Calculated properties

r2SCAN with hybrid band edges predicts that amorphous Ti0.8Zn0.2O1.8 on monolayer WS2 (remark: a learned potential made the glass; this method failed its lab check) has an electron barrier of 0.38 eV.
r2SCAN with HSE06 band edges predicts that the Eu/β-Ga$_{2}$O$_{3}$($\bar{2}$01) interface (remark: this method failed its lab check) has an electron barrier of -0.19 eV and a hole barrier of 4.38 eV.
r2SCAN+rVV10 with HSE06 band edges gives Pnma PtGe(001) on P4/nmm BiOF(001) (remark: this method failed a lab check: a barrier's change between two metals on one substrate) an electron barrier of 0.22 eV.
r2SCAN+rVV10 with HSE06 band edges gives a tetragonal WSi$_{2}$(001) contact on orthorhombic PdSe$_{2}$(001) (remark: this method failed a lab check: a barrier's change between two metals on one substrate) an electron barrier of 0.25 eV.
r2SCAN+rVV10 with HSE06 band edges predicts that Bi(0001) bonded to α-silicon nitride-type Si$_{3}$N$_{4}$(10$\bar{1}$0) has an electron barrier of 3.43 eV.
r2SCAN+rVV10 with HSE06 band edges predicts that Pbcn Mo2C(010) on P-4m2 AlInAs2(100) [zincblende (110)] (remark: this method failed a lab check: a barrier's change between two metals on one substrate) has an electron barrier of 0.43 eV and a hole barrier of 0.97 eV.
r2SCAN with HSE06 band edges predicts that the Y/InAlP$_{2}$(001) interface (remark: this method failed a lab check: a barrier's change between two contacts on one III–V crystal; this method failed a lab check: a barrier's change between two nitrides or other such compounds on Si or Ge) has an electron barrier of 0.99 eV and a hole barrier of 1.24 eV.
r2SCAN+rVV10 with HSE06 band edges gives a tetragonal NbAs(001) contact on trigonal SrMg$_{2}$N$_{2}$(10$\bar{1}$1) (remark: this method failed a lab check: a barrier's change between two metals on one substrate) an electron barrier of 2.40 eV and a hole barrier of 0.55 eV.
r2SCAN+rVV10 with HSE06 band edges gives P-62m TaN(10-10) on P63/mmc InSe(0001) (remark: this method failed a lab check: a barrier's change between two metals on one substrate) an electron barrier of 0.19 eV and a hole barrier of 0.93 eV.
r2SCAN+rVV10 with HSE06 band edges predicts that P63/mmc Er(10-11) on Pm-3m KHgF3(110) (remark: this method failed a lab check: a barrier's change between two metals on one substrate; 4f levels left out) has an electron barrier of 0.27 eV.
r2SCAN with HSE06 band edges gives the ScNi/InGaP$_{2}$(001) interface (remark: this method failed its lab check) an electron barrier of 0.54 eV.
r2SCAN with HSE06 band edges gives the TiGe$_{2}$/Cd$_{2}$SeTe(110) interface (remark: this method failed a lab check: a barrier's change between two contacts on one III–V crystal; this method failed a lab check: a barrier's change between two nitrides or other such compounds on Si or Ge) an electron barrier of -0.14 eV and a hole barrier of 1.24 eV.
r2SCAN+rVV10 with HSE06 band edges predicts that a Ru(0001) contact to 1L-PbI$_{2}$ (remark: this method failed a lab check: a barrier's change between two contacts, against spectra) has an electron barrier of -0.052 eV.
r2SCAN+rVV10 with HSE06 band edges predicts that a hexagonal Nb$_{3}$S$_{4}$(10$\bar{1}$0) contact on tetragonal Pb$_{2}$ZrTiO$_{6}$(100) [perovskite (110)] (remark: this method failed a lab check: a barrier's change between two metals on one substrate) has an electron barrier of 0.52 eV and a hole barrier of 2.59 eV.
r2SCAN+rVV10 with HSE06 band edges predicts that a tetragonal Zr$_{3}$Te(100) contact on tetragonal TlInSe$_{2}$(211) (remark: this method failed a lab check: a barrier's change between two metals on one substrate) has an electron barrier of 0.17 eV.
r2SCAN+rVV10 with HSE06 band edges predicts that an Os(10$\bar{1}$0) contact to 1L-BiOBr (remark: this method failed a lab check: a barrier's change between two contacts, against spectra) has an electron barrier of -0.475 eV.